First-principles data

Compound & Symmetry & Case & Method & Remark & Result \\
\hline
amorphous Ga-Zn-O with Ga:Zn = 1:2 & - & O atom (neighbours Zn at 1.94 Å (which has 4 O), Zn at 1.96 Å (4 O), Zn at 2.12 Å (4 O), Zn at 2.12 Å (4 O)), undefected host, quenched structure no. 1, broadening width 1 eV, energies corrected to reproduce the experimental peak in ZnO & r2SCAN with a full core hole & not checked against measurements; a learned potential made the glass & peak cross-section of the O K-edge absorption (1st of 2 peaks) 1.11 Mb; peak cross-section of the O K-edge absorption (2nd of 2 peaks) 0.45 Mb \\
4H-SiC(11-20) slab with the remaining surface sites capped by H atoms & - & reaction GeH4(g) → GeH3* + H* (dissociative adsorption; GeH3 goes to the C atom and H to the Si atom) at two bonded surface atoms (bare Si and bare C), simulation box cross-sectional area: 1.07 nm2 & HSE06-D3(BJ)//r2SCAN+rVV10 with a ωB97M-V cluster correction & not checked against measurements & adsorption energy before reaction (negative if bound) -0.44 eV; reaction energy (from the separated reactants to the product) -2.72 eV \\
Zn on Hf's site near the interface of amorphous HfO2 on amorphous InGaZn4O7 & - & 5.9 Å into the amorphous HfO2 from interface 1, at a site bonded to 6 O & HSE06 & one site in one model & net spin moment (charge state 0) 0.00 μB; length of the Zn atom's shortest bond, to O (charge state 0) 1.925 Å; intrinsic atomic orbital (IAO) charge of the Zn atom (charge state 0) 1.54 e \\
divanadium nitride & P-31m & fluorine interstitial defect (F_i), most favorable position, F surrounded by 6 V and 8 N atoms, supplied by HF decomposition with H2 evolution & PBEsol on rescaled r2SCAN geometries & not checked against measurements & solution energy (without zero-point energy) 2.73 eV; solution energy (with zero-point energy from r2SCAN) 2.67 eV \\
aluminium arsenide & F-43m & cleavage along the (111) plane, split across an interplanar gap of 2.46 Å, exposing aluminum on one face and arsenic on the opposite face & r2SCAN & - & rigid separation energy (at a rigid opening of 1.05 Å) 1.595 J/m²; rigid separation energy (at a rigid opening of 1.4 Å) 2.121 J/m²; rigid separation energy (at a rigid opening of 1.9 Å) 2.613 J/m²; rigid separation energy (at a rigid opening of 2.6 Å) 2.944 J/m²; rigid separation energy (at a rigid opening of 3.6 Å) 3.096 J/m² \\
Al8SbAs7 & F-43m & In on Al's site, an ordered alloy, on the 16e site with 4 As neighbours at a mean 2.48 Å & DD-RSH-CAM & - & only stable charge 0.00 e \\
a-InGaZnO4 terminated by OH at an areal density of 6.9 nm⁻² & - & band of the Ga-O stretch of OH bonded to Ga (the lower in wavenumber of 2 such; one mode per cell) at the reacting site before the step O-H* + O-AlMe2* → (O)2AlMe* + CH4 (earlier: AlMe3 monomer binds at O-H and loses Me as CH4), computational cell 1.2 nm² in area & PBEsol & not checked against measurements; one small patch, and a learned potential made the glass & infrared intensity (per cell, field normal to the surface) 3.4 km/mol \\
elementary step MoF5* → MoF4* + F* on the Si-terminated (110) surface of Mo3Si at a preadsorbed Si coverage of 17.7 nm⁻² & - & slab area 1.35 × 10⁻¹⁴ cm² per cell & r2SCAN+rVV10//rev-vdW-DF2 & this method puts whole depositions too far uphill; the surface itself rearranges; the search may have missed a lower arrangement of the layer & reaction energy (each species adsorbed separately) -0.39 eV \\
aqueous [Ca(C2HO4)(H2O)6]⁺ & - & dodecahedral, singlet, ligand bound by 2 carboxyl O, protonated at carboxyl O; ligand, in any protonation state: oxalate & ωB97M-V/SMD//B3LYP-D4 with 12 explicit outer waters & - & total intrinsic atomic orbital charge on the outer waters 0.38 e \\
Er:HfO2 in the antipolar Pbca phase, 6.25 cation% Er, with compensating V_O on 1.56% of O sites & - & Hf30Er2O63 SQS supercell, one configuration, matched to the polar phase's (111) plane at -2% biaxial strain, own lowest-energy orientation & PBEsol & not checked against measurements & shortest edge of the pseudocubic cell 4.992 Å; middle edge of the pseudocubic cell 5.033 Å; longest edge of the pseudocubic cell 5.182 Å \\
extra Ni atom on the surface of free-standing puckered monolayer GeS & - & - & HSE06 & the same atoms are lower as another defect; such sites, shapes and spins missed their lab check & height of the Ni atom above the sheet's outer atomic plane (charge 0) 0.23 Å; Bader charge of the Ni atom (charge 0) 0.12 e; net spin moment (charge -1) 1 μB; distance from the Ni atom to its nearest neighbour, S (charge -1) 2.21 Å; Bader charge of the Ni atom (charge -1) 0.11 e; net spin moment (charge -2) 0.0 μB \\
clean Ge(001)-(2×1) surface & - & reaction PH3(g) → PH2* + H* (dissociative adsorption; PH2 goes to the B atom and H to the Ge atom) at the two atoms of one dimer (bare Ge and bare B), slab model with a 2.56 nm² lateral cell & RPBE//r2SCAN+rVV10 & r2SCAN+rVV10 missed its lab check on barriers & activation barrier (from the adsorbed state) 0.85 eV; transition-state energy (relative to the separated reactants) 0.07 eV; reverse barrier 0.94 eV \\
wurtzite aluminium nitride & P6_3mc & cobalt-on-aluminum substitution (Co_Al), q = +1, 5 unpaired spins & HSE06 & - & on-site force constant of Co (softest direction) 18.0 eV/Å²; on-site force constant of Co (intermediate direction) 20.4 eV/Å²; on-site force constant of Co (stiffest direction) 20.4 eV/Å² \\
loss of one H atom from adsorbed CHOH to the Si/Ti-terminated Ti5Si3(0001) surface, leaving HCO* and H* & - & - & optB88-vdW//rev-vdW-DF2 & not checked against measurements; the program warned about an electronic state & reaction energy (each species adsorbed separately) -2.33 eV \\
diamond (carbon) & - & substitutional tungsten dopant (W_C), N↑ − N↓ equivalent to 1 μB at q = +1 and 2 μB at q = 0 & HISS & such values missed their lab check & vertical emission energy if radiative (electron capture at charge +1) 4.37 eV; vertical photoionization energy (electron release from charge 0) 4.51 eV; vertical emission energy if radiative (hole capture at charge 0) 1.50 eV; vertical photoionization energy (hole release from charge +1) 1.65 eV \\
a shorted capacitor of polar (Pca21) ZrO2 (001) between Mo(110) electrodes & - & 8 cation planes thick, bcc Mo strained to fit the film, abrupt single-domain model, polarization counted from cubic fluorite, with 1/2 H added for each outermost cation at its top interface, polarized away from the top interface & r2SCAN+rVV10 & not checked against measurements & shift of the top interface's electron barrier from the stoichiometric interface's 0.14 eV \\
α-AlF3(01-12) (CN = 5 site) & - & top Al atom (originally bonded to 5 F) carrying 2 N2H4, periodic surface cell, 1.92 nm² in area & r2SCAN+rVV10 & a state may be metastable & Bader charge of the Al atom 2.62 e; total Bader charge of the ligands 0.08 e; outward displacement of the Al atom 0.25 Å; length of the Al atom's shortest bond to the surface 1.78 Å; number of the Al atom's remaining bonds to the surface 4 \\
rearranged form of fluorinated hexagonal La2O3(0001), with F, after adsorbing 3.3 HF per nm² & - & removal of one surface atom as H2O(g), periodic surface cell, 1.20 nm² in area & HSE06//r2SCAN+rVV10 & not checked against measurements; a rebuilt layer, which a real surface needn't reach; an upper bound & removal energy (at the easiest site found, with any ligands taken from the surface) 1.12 eV \\
Si-Si bond cleavage in Si(OH)3-SiH2F (a cluster model of silicon) by OH⁻ in aqueous solution & - & 3 added explicit waters, c(etchant) = 1 mol/L, along the associative path & LC-ωPBE-D3(BJ)/SMD//B3LYP-D4 & this method missed its lab check & Gibbs energy barrier at 25 °C (largest rise from the reactants or any minimum reached first) 52.2 kJ/mol; log10 of the Eyring rate per bond in s⁻¹ (25 °C, 1 mol/L of etchant) 3.6 \\
single hydrogen atom on the (100) face of iridium & - & - & transition-state theory on RPBE with r2SCAN+rVV10's prefactor & the same calculation in r2SCAN+rVV10 missed its lab check on barriers & rate per path of hopping in the easiest direction (25 °C) 3.1e+11 s⁻¹; rate per path of hopping in the easiest direction (100 °C) 7.2e+11 s⁻¹ \\
Al2O3 on the In-terminated (001) face of InP & - & O atom (bonded to 1 P at 1.54 Å and 1 Al at 1.79 Å with an angle of 119°; bonded to the added P; 0.7 Å into the amorphous Al2O3 from the interface) at P on In's site (charge +2; 0.4 Å into the InP from the interface) in a stack & HSE06 & one small model of the interface; includes a wider rearrangement of the stack; atoms move off their sites & intrinsic-atomic-orbital (IAO) charge of O (ground state) -0.87 e \\
*CH3OH → *CH2OH + *H on Mo(110) predosed with oxygen to 10.7 atoms nm⁻² & - & slab area 1.12 × 10⁻¹⁴ cm² per cell & r2SCAN+rVV10//rev-vdW-DF2 & not checked against measurements; the layer rearranges into a lower form than its reference; the layer has a lower arrangement that the search missed & reaction energy (each species adsorbed separately) 0.12 eV \\
quartz (silicon dioxide) & P3_221 & phosphorus-phosphorus pair (P_Si–P_Si), spin state with total moment 1 μB for defect charge -1 and 0 μB for defect charge -2, metastable form of the defect at charge -1 & HSE06 & one charge is never the lowest (negative U); one vibration describes it poorly; such barriers missed their lab check, and real ones can be far lower & classical capture barrier from the configuration-coordinate curves (electron capture at charge -1) 0.09 eV; Marcus capture barrier (electron capture at charge -1) 0.02 eV; Marcus capture barrier (hole capture at charge -2) 2.02 eV \\
bare cubic TaN(100), distorted & - & Ti atom (bonded to 4 Cl, and to N and 2 Ta of the surface) of intact adsorbed TiCl4, coverage 0.65 per nm² & r2SCAN+rVV10 & the thin slab distorts; the surface is metastable, as it has a lower form & shortest bond length Ti-Cl 2.39 Å; longest bond length Ti-Cl 2.47 Å; bond length Ti-N (to the surface) 2.03 Å; bond length Ti-Ta (to the surface) 2.79 Å; height above the adsorbate-free surface's top heavy atom 1.4 Å \\
a-HfO2 (6.7 F/nm²) & - & C atom (bonded to 2 O) of intact adsorbed CO2, areal coverage of 0.84 per square nanometer & r2SCAN ΔSCF on r2SCAN+rVV10 geometries & not checked against measurements; one small patch, and a learned potential made the glass; the surface is metastable, as it has a lower form; a bond of the surface opens; less sure, as electrons probably drifted into a level that the hole pulls down & core-level C 1s binding-energy shift (relative to C bonded to 2 O in gaseous CO2) -0.61 eV; final-state (screening) part of the C 1s shift (relative to C bonded to 2 O in gaseous CO2) -2.05 eV \\
vapor-phase H2S addition to WOCl4 producing W(OH)(SH)Cl4 & - & - & ωB97X-D3(BJ) & - & reaction entropy at 298 K and 1 bar -143.6 J/(mol K); zero-point contribution to the reaction enthalpy 14.3 kJ/mol \\
reaction H2* → 2 H* on Al-terminated Al3Ta(110) precovered with 3.6 N(CH3)2 per nm² & - & slab area 1.4 × 10⁻¹⁴ cm² per cell & r2SCAN+rVV10//rev-vdW-DF2 & the same calculation in rev-vdW-DF2 missed its lab check on clean surfaces' barriers; the saddle is mainly another motion than the bond's breaking & activation barrier from the adsorbed reactant 0.89 eV; reverse activation barrier from the separately adsorbed products 1.61 eV; energy of the transition state relative to the gas-phase reactant 0.82 eV \\
cleavage of the B–O bond by H3PO4 in water for the B(OH)2-OB(OH)2 cluster model of B2O3 & - & 3 added explicit waters, c(etchant) = 1 mol/L, along the associative path & ωB97M-V/SMD//B3LYP-D4 & this method missed its lab check & Gibbs energy of the first intermediate relative to the separated reactants (adduct, 25 °C) 34.1 kJ/mol \\
copper & Fm-3m & (100) cleavage through a layer of substitutional Mo on Cu sites, molybdenum sheet concentration 3.92/nm², equivalent to 1 in every 4 primitive planar cells, neutral supercell, split at an interlayer distance of 1.79 Å & PBEsol on rescaled r2SCAN geometries & the same calculation in r2SCAN missed its lab check; may be of another magnetic state & change in the relaxed work of separation per Mo atom (its segregation energy from the crystal to the new surface, negative if it embrittles) 0.60 eV; relative change in the relaxed work of separation (from the pure crystal's) 10.4 % \\
amorphous mixed oxide of indium, gallium and zinc in the atomic proportions 3:2:1 & - & O atom (neighbours Ga at 1.93 Å (which has 5 O), Ga at 1.95 Å (5 O), In at 2.27 Å (6 O), In at 2.47 Å (6 O)), undefected host, quenched structure no. 7, broadening width 1 eV, energies corrected to reproduce the experimental peak in ZnO & LAK with a full core hole on r2SCAN geometries & such values missed their lab check; a learned potential made the glass & onset of the O K-edge absorption (where the cross-section reaches 0.25 Mb) 531.81 eV; centroid of the O K-edge absorption (over 528 to 548 eV) 538.60 eV; peak energy of the O K-edge absorption (1st of 3 peaks) 533.7 eV; peak energy of the O K-edge absorption (2nd of 3 peaks) 538.4 eV; peak energy of the O K-edge absorption (3rd of 3 peaks) 541.9 eV \\
the gas-phase silylation Hf(N(CH3)2)4 + SiH2Cl2 → Hf(N(CH3)2)3(SiHCl2) + HN(CH3)2 & - & - & PBE0-D3(BJ)//ωB97X-D3(BJ) & not checked against measurements; part of the path wasn't followed, so the barrier may be higher & transition-state enthalpy at 298 K (relative to the separated reactants, singlet path, step 2 of 2) 32.4 kJ/mol \\
polar o-ZrO2 with 6.25% of the cations replaced by La and 1.56% of the O sites left vacant as compensation & - & (001)-oriented film at +1% epitaxial strain, biaxial, one Zr30La2O63 special quasirandom structure, uniform switching in which polar layers become spacers and vice versa & LDA & the same calculation in r2SCAN+rVV10 missed its lab check; real films switch at far lower fields & intrinsic coercive field from the path's steepest slope (forward) 10.8 MV/cm; intrinsic coercive field from the path's steepest slope (backward) 31.5 MV/cm \\